Simulation summary

DFT-LDA run on YRuGa5 (P4/mmm, #123) finished: DOS within ~0.4 eV of E_F = 0.325 states/eV per atom
GGA-PBEsol run on MnFePt2Ni12 (P4/mmm) finished: DOS within ~0.4 eV of E_F = 1.318 states/eV per atom, maximum spin magnetic moment on a single atom = 3.224 Bohr magnetons